Computed values

According to DFT-r2SCAN, Hg3Zn5S7Se (space group P3m1) has a m_e* of 0.13 m0.

According to DFT-PBEsol, MnN2Se2 (space group P-3m1) (+1.5% biaxial strain in the (0001) plane) has a net spin moment of 0.59 μB/atom.